Simulation summary

r2SCAN meta-GGA gives Ca3RhGa3Ge2 (space group P-62m, No. 189) an electronic DOS at the Fermi energy of 0.63 per eV per atom.